DFT results

Q: What does rev-vdW-DF2 give for an ordered monolayer of the phosphonic acid C4H11O3P (R-PO(OH)2 → RPO3H* + ½ H2, R = butyl) on bare Ag(111) surface (4.63 molecules per nm², 1 per cell) (remark: this kind of calculation missed its lab check)?
A: The monolayer thickness (from the uncoated surface's top atom to the molecules', not counting H) is 7.2 Å.

Q: What does harmonic transition-state theory on rev-vdW-DF2 give for CH3CH2CH2C* → CH2CH2CH2C* + H* on Ir(211) (remark: this method missed its lab check on barriers)?
A: The log10 of the forward rate constant in s⁻¹ (200 °C) is 10.2, the log10 of the forward rate constant in s⁻¹ (300 °C) is 10.5, the log10 of the forward rate constant in s⁻¹ (400 °C) is 10.8 and the log10 of the backward rate constant in s⁻¹ (300 °C, per site at unit coverages) is 4.5.

Task: estimate the B3LYP-D4/C-PCM result for the second transition state in the aqueous cleavage of the Si-O bond of SiF3-OH by water (3 further explicit waters, in pure water, associative path; at this point: H transfer).
Answer: Si-O distance (bond to the leaving group) 1.659 Å and magnitude of the imaginary frequency 492 cm-1

Q: What does RPBE//r2SCAN+rVV10 give for the reaction Hf(NMe2)4 → C8H23HfN4* + H* (by C-H scission, on the surface's metal atoms; Hf(NMe2)4 = tetrakis(dimethylamido)hafnium) on W(110) with a (2×1) array of threefold-coordinated O adatoms at a coverage of 0.5 ML (1.13 nm² cell) (remark: r2SCAN+rVV10 missed its lab check on barriers; the adsorbed molecule has a nearly broken bond)?
A: The activation barrier (from the adsorbed state) is 0.23 eV.